Computed values

[HSE06] Pd4Au4Bi, (100) film, about 9 Å thick (on the ordered crystal's own axes), with Cd for the outermost Au: calculated band gap = 0.00 eV
[HSE06] In4GaAs3Sb2 in Cm: calculated gap between filled and empty levels = 0.039 eV
[PET-OMat-S (machine-learned potential)] MoP2 in Cmc2_1, Sb_P (4-fold site), 1 in 24: substitution energy = 1.52 eV
[HSE06] Ag2ZnF5 in Cmcm: density of states within about 0.4 eV of the Fermi level = 0.327 states/eV per atom
[WC] Ni3Ag7Cu2Sn4 in Pm, Co substituting for Cu (next to 4 Ag, 4 Ni and 4 Sn), 1 in 4: density of states within about 0.4 eV of the Fermi level = 0.483 states/eV per atom, spin polarisation near the Fermi level = -8.95 %, net spin moment of the cell = 0.838 μB, largest spin moment on one atom = 0.830 μB
[r2SCAN] Zn13Fe2S6Se9 in P1, far pair: net spin moment of the cell = 8 μB, largest spin moment on one atom = 3.400 μB
[r2SCAN] MnCo2Al3 (110) surface in P4/mmm, 8.0 Å film: net moment = 0.69 μB/atom
[r2SCAN] CuAl6 in Fmmm: lattice constant a = 3.965 Å, lattice constant b = 3.971 Å, lattice constant c = 26.89 Å, density = 3.538 g/cm³, mean distance to the nearest neighbour = 2.712 Å, mean distance from Cu to its 12 nearest neighbours = 2.661 Å